At the r2SCAN level, V₆PtGa₅ (space group No. 71) (remark: metallic, and in good metals electrons carry most of the heat) shows a Pugh's ductility index (B/G) of 2.35, a P-wave velocity VP of 5.08 km s⁻¹, a S-wave velocity VS of 2.65 km s⁻¹, a mean acoustic wave velocity of 2.96 km s⁻¹, a Debye temperature (ΘD) of 364 K and a minimum lattice contribution to the thermal conductivity of 0.98 W/(m·K).